First-principles data

At the DFT-PBEsol level, PtIr2La6(10-11) (space group P-31m) shows a work function Φ of 2.76 eV.
At the DFT-PBEsol level, Cu2Ni3La(20-21) (space group P6/mmm) (without spin polarization) shows a work function Φ of 3.92 eV.
At the DFT-r2SCAN level, Pt5Mg(131) (space group Cmmm) shows a work function Φ of 5.17 eV.
According to DFT-r2SCAN, Cu4SrAs2(11-20) (space group R-3m) has a work function Φ of 3.84 eV.
At the r2SCAN+rVV10 level, cubic Laves phase Al2Sc(110) shows a work function Φ of 4.21 eV.
According to DFT-r2SCAN, Al3PtLa(110) (space group I4mm) has a work function Φ of 3.80 eV.
At the DFT-r2SCAN level, AlZn3Zr2(21-31) (space group R-3m) shows a work function Φ of 3.84 eV.
According to r2SCAN+rVV10, HfAsSe(010) (space group Immm) has a work function Φ of 4.98 eV.